r2SCAN+rVV10 predicts that Co solute at the Ir(111)∥BLG coincidence-lattice interface (one solute atom per 0.83 nm², matched at 13:16 surface cells, rotated by 13.9°, graphene strained by -0.5% and -0.5%) (remark: not checked against measurements; an idealized interface, with no sites tried inside the graphene) has a free-surface segregation energy from a substitutional site in bulk Ir (negative if bound) (solute on the graphene fracture surface) of 3.85 eV.